Relaxed structures from a DFT study of Nb on Mo's site beside O on Te's site in free-standing monolayer 2H-MoTe2

They can include metastable forms and reference structures, such as a clean host or a free molecule. Learned potentials proposed many of the starting structures, and made any amorphous part.

A slab (Mo35NbOTe71, charge +2, net moment 1 μB), relaxed in r2SCAN+rVV10:
108
Lattice="21.2375 0 0 -10.6187 18.3922 0 0 0 20" pbc="T T F"
Te 0.001 2.084 7.969
Te 3.525 2.062 8.341
Te 17.716 2.062 8.34
Te -1.782 5.113 8.324
Te 1.786 5.112 8.323
Te 7.073 2.049 8.409
Te 14.169 2.049 8.407
Te 10.621 2.051 8.427
Te 5.32 5.114 8.385
Te 8.852 5.111 8.419
Te 12.39 5.11 8.42
Te 15.92 5.115 8.386
Te -3.541 8.178 8.389
Te 0.001 8.192 8.361
Te 3.545 8.177 8.393
Te 7.085 8.174 8.415
Te 10.621 8.174 8.435
Te 14.158 8.176 8.414
Te -5.311 11.238 8.425
Te -1.769 11.248 8.401
Te 1.775 11.248 8.4
Te 5.315 11.238 8.424
Te 8.853 11.24 8.425
Te 12.39 11.24 8.425
Te -7.063 14.292 8.387
Te -3.538 14.311 8.416
Te 0.002 14.312 8.415
Te 3.544 14.312 8.417
Te 7.068 14.291 8.387
Te 10.62 14.308 8.419
Te -8.844 17.36 8.384
Te -5.302 17.374 8.387
Te -1.764 17.378 8.407
Te 1.771 17.378 8.408
Te 5.306 17.374 8.387
Te 8.847 17.36 8.384
Mo -1.605 3.006 10.027
Mo 1.608 3.006 10.028
Nb 0.002 0.307 10.129
Mo 0.003 6.114 10.118
Mo 3.542 0.035 10.155
Mo 7.075 0 10.201
Mo 10.622 -0.002 10.215
Mo 14.167 0.003 10.201
Mo 17.699 0.036 10.154
Mo 5.269 3.077 10.178
Mo 8.835 3.072 10.217
Mo 12.407 3.069 10.217
Mo 15.972 3.077 10.177
Mo -3.528 6.114 10.167
Mo 3.531 6.11 10.167
Mo 7.072 6.129 10.211
Mo 10.621 6.124 10.225
Mo 14.168 6.132 10.21
Mo -5.301 9.179 10.21
Mo -1.764 9.189 10.184
Mo 1.764 9.19 10.184
Mo 5.309 9.18 10.21
Mo 8.84 9.199 10.225
Mo 12.401 9.199 10.225
Mo -7.084 12.277 10.218
Mo -3.532 12.263 10.211
Mo 0.004 12.257 10.204
Mo 3.536 12.263 10.211
Mo 7.088 12.274 10.218
Mo 10.622 12.266 10.223
Mo -8.806 15.295 10.202
Mo -5.325 15.335 10.203
Mo -1.77 15.341 10.21
Mo 1.773 15.339 10.21
Mo 5.333 15.335 10.203
Mo 8.81 15.297 10.202
O 0 2.104 10.998
Te 3.387 2.082 11.919
Te 17.855 2.082 11.919
Te -1.709 5.006 11.904
Te 1.711 5.005 11.906
Te -8.876 17.433 11.944
Te 8.879 17.434 11.945
Te 10.621 2.049 12.008
Te 7.032 2.051 11.993
Te 14.211 2.052 11.994
Te 5.277 5.1 11.99
Te 8.838 5.107 12.019
Te 12.404 5.107 12.018
Te 15.964 5.1 11.988
Te -3.512 8.14 11.988
Te 0.001 8.125 11.961
Te 3.517 8.14 11.985
Te 7.069 8.165 12.019
Te 10.621 8.173 12.018
Te 14.174 8.167 12.019
Te -5.302 11.232 12.003
Te -1.763 11.224 11.999
Te 1.768 11.223 12.001
Te 5.306 11.232 12.005
Te 8.849 11.245 12.022
Te 12.394 11.245 12.022
Te -7.064 14.313 12.03
Te -3.545 14.316 12.002
Te 0.002 14.306 12.002
Te 3.55 14.317 12.001
Te 7.07 14.312 12.031
Te 10.62 14.33 11.999
Te -5.34 17.402 11.985
Te -1.777 17.381 12.012
Te 1.784 17.381 12.011
Te 5.345 17.402 11.985

A slab (Mo35NbOTe71, charge +1), relaxed in r2SCAN+rVV10:
108
Lattice="21.2375 0 0 -10.6187 18.3922 0 0 0 20" pbc="T T F"
Te 0 2.071 7.97
Te 3.529 2.063 8.332
Te 17.709 2.063 8.335
Te -1.783 5.105 8.322
Te 1.783 5.106 8.322
Te 7.072 2.05 8.405
Te 14.167 2.049 8.406
Te 10.619 2.053 8.418
Te 5.322 5.117 8.377
Te 8.853 5.11 8.409
Te 12.385 5.11 8.41
Te 15.915 5.116 8.379
Te -3.545 8.175 8.384
Te 0 8.194 8.352
Te 3.545 8.177 8.383
Te 7.083 8.174 8.405
Te 10.619 8.176 8.428
Te 14.155 8.174 8.405
Te -5.316 11.241 8.42
Te -1.771 11.249 8.39
Te 1.772 11.25 8.39
Te 5.316 11.242 8.42
Te 8.854 11.244 8.421
Te 12.383 11.244 8.421
Te -7.066 14.293 8.376
Te -3.543 14.314 8.41
Te 0.001 14.317 8.408
Te 3.544 14.314 8.412
Te 7.066 14.293 8.379
Te 10.619 14.321 8.413
Te -8.843 17.361 8.392
Te -5.301 17.379 8.386
Te -1.763 17.379 8.397
Te 1.765 17.379 8.398
Te 5.302 17.379 8.388
Te 8.843 17.361 8.394
Mo -1.615 2.995 10.024
Mo 1.616 2.995 10.023
Nb 0.001 0.319 10.136
Mo 0 6.118 10.11
Mo 3.54 0.043 10.15
Mo 7.083 -0.001 10.193
Mo 10.619 0.001 10.205
Mo 14.155 -0.001 10.195
Mo 17.698 0.042 10.153
Mo 5.265 3.083 10.17
Mo 8.836 3.073 10.206
Mo 12.402 3.073 10.207
Mo 15.972 3.083 10.172
Mo 3.531 6.108 10.155
Mo 7.078 6.13 10.199
Mo 10.619 6.126 10.214
Mo 14.16 6.131 10.2
Mo 17.707 6.107 10.157
Mo -1.766 9.192 10.172
Mo 1.766 9.192 10.172
Mo 5.309 9.182 10.199
Mo 8.837 9.201 10.215
Mo 12.402 9.201 10.215
Mo 15.928 9.182 10.199
Mo -7.095 12.286 10.209
Mo -3.531 12.263 10.199
Mo 0 12.26 10.192
Mo 3.532 12.264 10.201
Mo 7.095 12.285 10.211
Mo 10.619 12.282 10.218
Mo -8.801 15.286 10.201
Mo -5.338 15.334 10.194
Mo -1.774 15.345 10.2
Mo 1.774 15.344 10.201
Mo 5.337 15.334 10.197
Mo 8.803 15.286 10.202
O 0.001 2.107 11.003
Te 3.393 2.088 11.917
Te 17.845 2.088 11.918
Te -1.708 5.006 11.893
Te 1.71 5.006 11.891
Te 0 8.13 11.948
Te -8.87 17.43 11.934
Te 8.872 17.43 11.936
Te 7.033 2.054 11.978
Te 10.619 2.051 11.996
Te 14.205 2.054 11.981
Te 5.279 5.105 11.977
Te 8.839 5.108 12.007
Te 12.399 5.108 12.007
Te 15.958 5.106 11.979
Te -3.515 8.141 11.97
Te 3.516 8.141 11.969
Te 7.066 8.165 12.007
Te 10.619 8.174 12.005
Te 14.172 8.166 12.007
Te -5.305 11.235 11.988
Te -1.763 11.224 11.986
Te 1.763 11.224 11.986
Te 5.305 11.235 11.989
Te 8.848 11.245 12.012
Te 12.39 11.246 12.011
Te -7.062 14.31 12.029
Te -3.547 14.316 11.987
Te 0 14.308 11.987
Te 3.547 14.316 11.989
Te 7.063 14.309 12.03
Te 10.62 14.339 12
Te -5.334 17.404 11.972
Te -1.775 17.381 12.003
Te 1.774 17.381 12.003
Te 5.334 17.404 11.975

A slab (Mo35NbOTe71, charge +1, net moment 2 μB), relaxed in r2SCAN+rVV10:
108
Lattice="21.2375 0 0 -10.6187 18.3922 0 0 0 20" pbc="T T F"
Te 0 2.086 7.97
Te 3.52 2.061 8.341
Te 17.718 2.06 8.342
Te -1.784 5.111 8.325
Te 1.785 5.111 8.325
Te 7.07 2.048 8.411
Te 10.619 2.048 8.426
Te 14.167 2.048 8.412
Te 5.317 5.111 8.386
Te 8.849 5.109 8.42
Te 12.388 5.109 8.421
Te 15.92 5.11 8.387
Te -3.542 8.176 8.393
Te 0 8.19 8.36
Te 3.542 8.176 8.394
Te 7.082 8.173 8.416
Te 10.618 8.171 8.433
Te 14.155 8.173 8.415
Te -5.313 11.235 8.422
Te -1.772 11.248 8.402
Te 1.773 11.248 8.403
Te 5.313 11.235 8.424
Te 8.847 11.237 8.426
Te 12.39 11.237 8.425
Te -7.067 14.29 8.385
Te -3.541 14.312 8.419
Te 0 14.31 8.412
Te 3.541 14.312 8.421
Te 7.067 14.291 8.388
Te 10.618 14.302 8.422
Te -8.847 17.359 8.383
Te -5.306 17.372 8.385
Te -1.768 17.377 8.408
Te 1.769 17.377 8.41
Te 5.306 17.372 8.388
Te 8.847 17.359 8.385
Mo -1.606 3.006 10.03
Mo 1.606 3.006 10.029
Nb 0.001 0.303 10.125
Mo 0 6.114 10.116
Mo 3.542 0.034 10.152
Mo 14.169 -0.001 10.201
Mo 17.696 0.035 10.154
Mo 5.263 3.074 10.176
Mo 8.837 3.07 10.215
Mo 12.4 3.069 10.215
Mo 15.975 3.073 10.177
Mo 3.531 6.11 10.167
Mo 7.068 6.129 10.209
Mo 10.618 6.121 10.223
Mo 14.169 6.129 10.209
Mo 17.706 6.11 10.167
Mo -1.76 9.188 10.182
Mo 1.76 9.189 10.183
Mo 5.305 9.178 10.209
Mo 8.841 9.196 10.224
Mo 12.396 9.195 10.223
Mo 15.932 9.178 10.208
Mo -7.081 12.275 10.216
Mo -3.538 12.26 10.208
Mo 0 12.256 10.202
Mo 3.538 12.261 10.21
Mo 7.081 12.275 10.218
Mo 10.619 12.256 10.221
Mo -8.808 15.294 10.2
Mo -5.334 15.334 10.201
Mo -1.766 15.34 10.208
Mo 1.766 15.339 10.209
Mo 5.334 15.334 10.203
Mo 8.809 15.295 10.201
Mo -3.55 18.39 10.199
Mo 0 18.389 10.213
O 0 2.1 10.996
Te 3.382 2.079 11.917
Te 17.856 2.079 11.919
Te -1.711 5.007 11.902
Te 1.711 5.006 11.903
Te -8.877 17.432 11.941
Te 8.879 17.433 11.943
Te 7.029 2.05 11.986
Te 10.618 2.046 12.006
Te 14.208 2.051 11.988
Te 5.275 5.096 11.987
Te 8.835 5.106 12.014
Te 12.402 5.106 12.014
Te 15.962 5.097 11.986
Te -3.513 8.14 11.981
Te 0 8.123 11.959
Te 3.513 8.139 11.982
Te 7.067 8.165 12.015
Te 10.619 8.17 12.015
Te 14.171 8.165 12.014
Te -5.304 11.23 12.001
Te -1.767 11.223 11.994
Te 1.766 11.223 11.995
Te 5.303 11.23 12.003
Te 8.844 11.242 12.019
Te 12.395 11.242 12.017
Te -7.069 14.311 12.028
Te -3.547 14.316 11.994
Te -0.001 14.303 12.001
Te 3.546 14.316 11.996
Te 7.07 14.311 12.03
Te 10.619 14.323 11.993
Te -5.345 17.399 11.983
Te -1.782 17.38 12.007
Te 1.781 17.38 12.007
Te 5.344 17.4 11.985

A slab (Mo35NbOTe71, net moment 1 μB), relaxed in r2SCAN+rVV10:
108
Lattice="21.2375 0 0 -10.6187 18.3922 0 0 0 20" pbc="T T F"
Te 0 2.09 7.983
Te 3.52 2.065 8.349
Te 17.718 2.065 8.349
Te -1.782 5.11 8.338
Te 1.781 5.11 8.338
Te 7.066 2.05 8.41
Te 10.618 2.051 8.415
Te 14.17 2.05 8.409
Te 5.313 5.115 8.385
Te 8.848 5.11 8.413
Te 12.388 5.11 8.413
Te 15.923 5.114 8.385
Te -3.54 8.174 8.396
Te 0 8.19 8.367
Te 3.539 8.174 8.396
Te 7.078 8.174 8.409
Te 10.618 8.174 8.418
Te 14.159 8.173 8.409
Te -5.311 11.239 8.414
Te -1.771 11.246 8.401
Te 1.771 11.247 8.4
Te 5.31 11.239 8.413
Te 8.847 11.24 8.412
Te 12.39 11.24 8.413
Te -7.066 14.296 8.379
Te -3.543 14.314 8.412
Te 0 14.313 8.406
Te 3.543 14.314 8.412
Te 7.067 14.297 8.38
Te 10.619 14.311 8.415
Te -8.849 17.367 8.382
Te -5.307 17.378 8.384
Te -1.768 17.379 8.403
Te 1.768 17.379 8.403
Te 5.308 17.379 8.384
Te 8.849 17.367 8.383
Mo -1.608 3.004 10.041
Mo 1.608 3.005 10.04
Nb 0 0.302 10.13
Mo 0 6.118 10.126
Mo 3.539 0.035 10.153
Mo 7.072 -0.002 10.194
Mo 10.618 0.005 10.204
Mo 14.165 -0.001 10.194
Mo 17.699 0.035 10.154
Mo 5.265 3.083 10.177
Mo 8.838 3.069 10.206
Mo 12.399 3.069 10.206
Mo 15.972 3.083 10.177
Mo 3.532 6.11 10.17
Mo 7.07 6.129 10.201
Mo 10.618 6.13 10.21
Mo 14.167 6.129 10.201
Mo 17.705 6.109 10.171
Mo -5.305 9.187 10.201
Mo -1.763 9.189 10.184
Mo 1.762 9.19 10.184
Mo 5.304 9.188 10.201
Mo 8.842 9.198 10.208
Mo 12.395 9.197 10.208
Mo -7.083 12.277 10.204
Mo -3.538 12.263 10.2
Mo 0 12.264 10.196
Mo 3.538 12.264 10.2
Mo 7.082 12.277 10.204
Mo 10.618 12.261 10.206
Mo -8.806 15.3 10.193
Mo -5.334 15.338 10.194
Mo -1.769 15.34 10.2
Mo 1.769 15.34 10.2
Mo 5.333 15.339 10.194
Mo 8.807 15.301 10.193
O -0.001 2.103 11.005
Te 3.392 2.079 11.92
Te 17.844 2.079 11.92
Te -1.713 5.009 11.909
Te 1.712 5.009 11.909
Te -8.876 17.432 11.943
Te 8.876 17.432 11.944
Te 10.618 2.049 11.997
Te 7.034 2.051 11.979
Te 14.203 2.051 11.979
Te 5.281 5.103 11.986
Te 8.839 5.108 12.001
Te 12.397 5.108 12.001
Te 15.955 5.103 11.986
Te -3.52 8.145 11.978
Te 0 8.132 11.962
Te 3.519 8.145 11.978
Te 7.069 8.169 12
Te 10.618 8.175 12
Te 14.168 8.169 12
Te -5.306 11.236 11.991
Te -1.766 11.23 11.987
Te 1.766 11.23 11.987
Te 5.305 11.237 11.992
Te 8.845 11.244 12.001
Te 12.392 11.244 12.001
Te -7.069 14.312 12.017
Te -3.548 14.318 11.985
Te 0 14.309 11.992
Te 3.547 14.319 11.985
Te 7.069 14.312 12.016
Te 10.619 14.325 11.979
Te -5.341 17.401 11.976
Te -1.777 17.381 11.996
Te 1.777 17.381 11.996
Te 5.34 17.401 11.977

A slab (Mo35NbOTe71, charge +1), relaxed in HSE06:
108
Lattice="21.0747 0 0 -10.5374 18.2512 0 0 0 20" pbc="T T F"
Te 0 2.052 7.974
Te 3.504 2.047 8.324
Te 17.571 2.047 8.325
Te -1.77 5.064 8.318
Te 1.77 5.064 8.318
Te 0 8.129 8.347
Te -7.001 14.174 8.349
Te 7.001 14.173 8.35
Te 7.018 2.032 8.402
Te 10.538 2.035 8.411
Te 14.057 2.032 8.401
Te 5.284 5.076 8.37
Te 8.786 5.068 8.401
Te 12.289 5.068 8.401
Te 15.791 5.076 8.37
Te -3.518 8.111 8.376
Te 3.518 8.111 8.376
Te 7.029 8.107 8.394
Te 10.537 8.11 8.419
Te 14.045 8.107 8.394
Te -5.275 11.151 8.413
Te -1.757 11.161 8.382
Te 1.757 11.161 8.382
Te 5.275 11.151 8.413
Te 8.783 11.154 8.41
Te 12.292 11.154 8.409
Te -3.514 14.204 8.407
Te 0 14.204 8.4
Te 3.514 14.204 8.406
Te 10.537 14.209 8.415
Te -8.764 17.221 8.404
Te -5.257 17.242 8.382
Te -1.748 17.245 8.389
Te 1.748 17.245 8.39
Te 5.257 17.242 8.382
Te 8.764 17.221 8.403
Mo -1.613 2.972 10.015
Mo 1.613 2.971 10.015
Mo 3.528 0.052 10.142
Mo 17.547 0.052 10.142
Nb -0.001 0.33 10.138
Mo 0 6.068 10.097
Mo 3.508 6.06 10.142
Mo 17.567 6.061 10.142
Mo 10.537 0 10.191
Mo 8.771 3.049 10.192
Mo 12.305 3.048 10.192
Mo 5.221 3.059 10.157
Mo 15.854 3.06 10.157
Mo 7.025 6.082 10.184
Mo 10.537 6.077 10.198
Mo 14.05 6.083 10.184
Mo -1.753 9.12 10.157
Mo 1.753 9.12 10.158
Mo 5.271 9.105 10.183
Mo 8.767 9.13 10.198
Mo 12.308 9.131 10.198
Mo 15.803 9.105 10.182
Mo -7.043 12.201 10.192
Mo -3.504 12.167 10.184
Mo 0 12.163 10.177
Mo 3.504 12.166 10.184
Mo 7.042 12.201 10.192
Mo 10.538 12.171 10.2
Mo -8.697 15.14 10.187
Mo 8.698 15.141 10.187
Mo -5.309 15.206 10.181
Mo -1.756 15.228 10.186
Mo 1.757 15.228 10.186
Mo 5.308 15.206 10.181
Mo -3.507 18.244 10.181
Mo 3.507 18.244 10.18
O 0 2.086 10.994
Te 3.374 2.074 11.904
Te 17.7 2.074 11.904
Te -1.701 4.972 11.871
Te 1.701 4.971 11.87
Te -3.49 8.077 11.947
Te 0 8.067 11.926
Te 3.49 8.076 11.947
Te -8.786 17.273 11.903
Te 8.785 17.273 11.904
Te 6.98 2.037 11.955
Te 10.538 2.034 11.976
Te 14.095 2.037 11.955
Te 5.242 5.067 11.957
Te 8.772 5.067 11.985
Te 12.303 5.067 11.985
Te 15.832 5.067 11.956
Te 7.013 8.1 11.985
Te 10.537 8.109 11.979
Te 14.061 8.1 11.984
Te -5.266 11.144 11.961
Te -1.751 11.136 11.964
Te 1.75 11.136 11.964
Te 5.265 11.144 11.962
Te 8.777 11.155 11.986
Te 12.298 11.155 11.987
Te -6.995 14.186 12.026
Te -3.518 14.205 11.962
Te 0 14.195 11.966
Te 3.518 14.205 11.962
Te 6.995 14.185 12.026
Te 10.538 14.22 11.965
Te -1.758 17.246 11.983
Te 1.758 17.247 11.983
Te -5.287 17.264 11.954
Te 5.287 17.264 11.955

A slab (Mo35NbOTe71, net moment 1 μB), relaxed in HSE06:
108
Lattice="21.0747 0 0 -10.5374 18.2512 0 0 0 20" pbc="T T F"
Te 0 2.08 7.991
Te -1.768 5.072 8.34
Te 1.768 5.072 8.34
Te 3.495 2.048 8.351
Te 7.013 2.033 8.414
Te 10.537 2.034 8.419
Te 14.061 2.033 8.412
Te 17.581 2.049 8.351
Te 5.276 5.075 8.386
Te 8.782 5.068 8.417
Te 12.292 5.068 8.417
Te 15.799 5.075 8.386
Te -3.513 8.11 8.399
Te 0 8.127 8.369
Te 3.513 8.11 8.398
Te 7.025 8.108 8.413
Te 10.537 8.109 8.422
Te 14.05 8.108 8.413
Te -5.269 11.149 8.417
Te 5.269 11.149 8.416
Te 8.778 11.149 8.415
Te 12.297 11.149 8.416
Te -1.757 11.158 8.404
Te 1.757 11.158 8.404
Te -7.008 14.181 8.377
Te -3.514 14.201 8.417
Te 0 14.201 8.409
Te 3.515 14.202 8.416
Te 7.009 14.181 8.377
Te 10.538 14.194 8.419
Te -8.778 17.231 8.388
Te -5.265 17.241 8.387
Te -1.753 17.244 8.407
Te 1.753 17.244 8.406
Te 5.265 17.242 8.387
Te 8.779 17.23 8.387
Mo -1.6 2.984 10.036
Mo 1.601 2.983 10.036
Mo 3.519 0.036 10.149
Mo 17.557 0.037 10.148
Nb 0 0.307 10.127
Mo 0 6.073 10.122
Mo 10.537 0.003 10.2
Mo 8.772 3.044 10.203
Mo 12.303 3.044 10.202
Mo 5.224 3.062 10.172
Mo 15.85 3.061 10.171
Mo 3.509 6.061 10.165
Mo 7.017 6.079 10.197
Mo 10.537 6.081 10.207
Mo 14.058 6.079 10.197
Mo 17.567 6.061 10.165
Mo -1.749 9.117 10.179
Mo 1.749 9.117 10.179
Mo 5.264 9.114 10.197
Mo 8.774 9.124 10.205
Mo 12.3 9.124 10.205
Mo 15.81 9.114 10.197
Mo -7.026 12.18 10.2
Mo -3.511 12.166 10.197
Mo 0 12.168 10.193
Mo 3.511 12.166 10.196
Mo 7.026 12.18 10.2
Mo 10.537 12.158 10.201
Mo -8.729 15.171 10.187
Mo -5.294 15.216 10.19
Mo -1.754 15.22 10.197
Mo 1.754 15.22 10.196
Mo 5.294 15.217 10.189
Mo 8.731 15.172 10.186
Mo -3.519 18.246 10.19
Mo 3.519 18.246 10.189
O 0 2.084 10.997
Te 3.37 2.064 11.907
Te 17.704 2.064 11.907
Te -1.701 4.973 11.896
Te 1.701 4.972 11.895
Te -8.803 17.29 11.928
Te 8.803 17.291 11.928
Te 6.978 2.034 11.967
Te 10.537 2.031 11.986
Te 14.096 2.034 11.966
Te 5.242 5.063 11.976
Te 8.772 5.067 11.991
Te 12.303 5.067 11.991
Te 15.832 5.063 11.975
Te -3.492 8.079 11.966
Te 0 8.068 11.951
Te 3.491 8.079 11.966
Te 7.015 8.103 11.989
Te 10.537 8.11 11.99
Te 14.06 8.103 11.99
Te -5.264 11.146 11.981
Te -1.753 11.141 11.976
Te 1.753 11.141 11.976
Te 5.264 11.147 11.981
Te 8.776 11.154 11.99
Te 12.298 11.154 11.99
Te -7.011 14.197 12.009
Te -3.52 14.206 11.973
Te 0 14.197 11.981
Te 3.521 14.207 11.972
Te 7.012 14.198 12.008
Te 10.537 14.208 11.964
Te -1.763 17.246 11.985
Te 1.764 17.246 11.984
Te -5.298 17.264 11.966
Te 5.299 17.264 11.964

A slab (Mo35NbOTe71, charge -1), relaxed in r2SCAN+rVV10:
108
Lattice="21.2375 0 0 -10.6187 18.3922 0 0 0 20" pbc="T T F"
Te 0 2.093 7.965
Te -1.782 5.112 8.336
Te 1.782 5.112 8.336
Te -8.852 17.354 8.341
Te 8.85 17.353 8.341
Te 7.072 2.048 8.418
Te 10.619 2.048 8.435
Te 14.165 2.047 8.418
Te 3.516 2.06 8.355
Te 17.721 2.06 8.354
Te 5.317 5.116 8.394
Te 8.85 5.111 8.441
Te 12.387 5.111 8.441
Te 15.92 5.116 8.393
Te -3.542 8.177 8.412
Te 0 8.193 8.375
Te 3.542 8.177 8.414
Te 7.081 8.177 8.44
Te 10.618 8.175 8.447
Te 14.156 8.178 8.439
Te -5.309 11.239 8.431
Te -1.771 11.246 8.424
Te 1.771 11.246 8.425
Te 5.309 11.238 8.432
Te 8.847 11.237 8.444
Te 12.39 11.237 8.443
Te -7.079 14.299 8.417
Te -3.539 14.305 8.428
Te 0 14.307 8.426
Te 3.539 14.304 8.428
Te 7.079 14.298 8.418
Te 10.618 14.294 8.404
Te -5.302 17.367 8.383
Te -1.767 17.372 8.426
Te 1.767 17.371 8.426
Te 5.302 17.367 8.384
Mo -1.587 3.002 10.031
Mo 1.586 3.002 10.031
Mo 3.53 0.009 10.14
Mo 17.707 0.009 10.14
Nb -0.001 0.246 10.073
Mo 0 6.119 10.126
Mo 10.619 0.003 10.223
Mo 14.174 -0.002 10.203
Mo 5.27 3.082 10.179
Mo 8.839 3.063 10.225
Mo 12.399 3.063 10.224
Mo 15.967 3.083 10.178
Mo 3.531 6.105 10.178
Mo 7.064 6.126 10.223
Mo 10.618 6.132 10.239
Mo 14.173 6.126 10.221
Mo 17.706 6.105 10.176
Mo -5.3 9.192 10.223
Mo -1.759 9.184 10.198
Mo 1.759 9.184 10.199
Mo 5.3 9.192 10.224
Mo 8.848 9.194 10.239
Mo 12.39 9.194 10.239
Mo -7.071 12.265 10.226
Mo -3.54 12.259 10.222
Mo 0 12.263 10.219
Mo 3.54 12.259 10.223
Mo 7.071 12.265 10.227
Mo 10.619 12.27 10.226
Mo -5.316 15.343 10.204
Mo -1.768 15.328 10.22
Mo 1.768 15.327 10.221
Mo 5.316 15.342 10.205
Mo 8.863 15.324 10.186
Mo 12.374 15.325 10.186
Mo -3.556 18.39 10.203
O -0.001 2.088 10.982
Te 3.379 2.063 11.896
Te 17.857 2.063 11.896
Te -1.709 4.997 11.907
Te 1.708 4.996 11.907
Te -8.899 17.455 11.944
Te 8.898 17.454 11.945
Te 7.024 2.046 11.99
Te 10.619 2.045 12.017
Te 14.213 2.047 11.989
Te 5.272 5.092 11.997
Te 8.834 5.103 12.021
Te 12.403 5.103 12.02
Te 15.966 5.093 11.995
Te -3.515 8.135 11.99
Te -0.001 8.12 11.973
Te 3.514 8.135 11.991
Te 7.065 8.167 12.022
Te 10.619 8.175 12.035
Te 14.173 8.167 12.021
Te -5.304 11.238 12.02
Te -1.767 11.222 12.004
Te 1.766 11.223 12.005
Te 5.304 11.238 12.021
Te 8.846 11.253 12.022
Te 12.391 11.252 12.022
Te -7.097 14.337 11.998
Te -3.553 14.316 12.005
Te 0 14.305 12.016
Te 3.552 14.316 12.006
Te 7.097 14.337 11.998
Te 10.619 14.337 12.001
Te -5.357 17.401 11.98
Te -1.786 17.379 12.006
Te 1.786 17.379 12.006
Te 5.356 17.401 11.98

A slab (Mo35NbOTe71, charge -1), relaxed in HSE06:
108
Lattice="21.0747 0 0 -10.5374 18.2512 0 0 0 20" pbc="T T F"
Te 0 2.081 7.992
Te -1.765 5.069 8.35
Te 1.765 5.069 8.35
Te 3.485 2.043 8.367
Te 7.013 2.032 8.417
Te 10.537 2.032 8.427
Te 14.061 2.033 8.417
Te 17.589 2.043 8.368
Te 5.274 5.076 8.392
Te 8.781 5.071 8.431
Te 12.293 5.071 8.431
Te 15.801 5.076 8.393
Te -3.513 8.11 8.413
Te 0 8.126 8.378
Te 3.513 8.11 8.412
Te 7.025 8.114 8.431
Te 10.537 8.113 8.434
Te 14.05 8.114 8.431
Te -5.268 11.152 8.425
Te -1.758 11.158 8.42
Te 1.758 11.157 8.42
Te 5.268 11.152 8.424
Te 8.779 11.153 8.434
Te 12.296 11.153 8.435
Te -7.027 14.193 8.417
Te -3.514 14.196 8.424
Te 0 14.198 8.419
Te 3.514 14.196 8.424
Te 7.027 14.193 8.417
Te 10.537 14.187 8.405
Te -8.783 17.225 8.356
Te -5.264 17.236 8.386
Te -1.756 17.24 8.421
Te 1.756 17.24 8.421
Te 5.265 17.236 8.386
Te 8.783 17.225 8.355
Mo -1.579 2.981 10.044
Mo 1.579 2.981 10.043
Mo 3.51 0.01 10.145
Mo 17.565 0.01 10.145
Nb 0 0.247 10.086
Mo 0 6.076 10.132
Mo 10.537 0.004 10.208
Mo 14.065 -0.002 10.194
Mo 8.772 3.041 10.21
Mo 12.303 3.041 10.21
Mo 5.231 3.063 10.175
Mo 15.843 3.063 10.175
Mo 3.509 6.058 10.174
Mo 7.011 6.079 10.207
Mo 10.537 6.086 10.219
Mo 14.064 6.079 10.208
Mo 17.566 6.058 10.174
Mo -5.26 9.122 10.21
Mo -1.745 9.114 10.191
Mo 1.745 9.113 10.191
Mo 5.26 9.122 10.21
Mo 8.781 9.123 10.22
Mo 12.294 9.123 10.22
Mo -7.016 12.17 10.213
Mo -3.514 12.165 10.209
Mo 0 12.17 10.205
Mo 3.514 12.165 10.209
Mo 7.016 12.169 10.213
Mo 10.537 12.175 10.213
Mo -5.275 15.226 10.197
Mo -1.754 15.211 10.206
Mo 1.754 15.21 10.206
Mo 5.275 15.226 10.197
Mo 8.798 15.201 10.184
Mo 12.277 15.201 10.184
Mo -3.528 18.249 10.194
O 0 2.07 10.99
Te 3.365 2.049 11.894
Te 17.709 2.049 11.894
Te -1.7 4.967 11.905
Te 1.7 4.966 11.904
Te -8.823 17.312 11.942
Te 8.823 17.312 11.942
Te 6.975 2.032 11.972
Te 10.537 2.03 11.994
Te 14.099 2.032 11.973
Te 5.239 5.057 11.983
Te 8.769 5.066 11.996
Te 12.305 5.066 11.996
Te 15.836 5.057 11.984
Te -3.49 8.076 11.974
Te 0 8.065 11.964
Te 3.49 8.076 11.974
Te 7.013 8.106 11.997
Te 10.537 8.112 12.008
Te 14.061 8.106 11.998
Te -1.753 11.14 11.985
Te 1.753 11.139 11.985
Te -5.264 11.151 12
Te 5.264 11.151 11.999
Te 8.778 11.162 11.999
Te 12.296 11.162 11.999
Te -7.04 14.222 11.983
Te -3.523 14.205 11.986
Te 0 14.196 11.994
Te 3.523 14.205 11.986
Te 7.04 14.222 11.983
Te 10.537 14.219 11.989
Te -1.769 17.245 11.986
Te 1.769 17.245 11.986
Te -5.308 17.265 11.971
Te 5.308 17.265 11.971
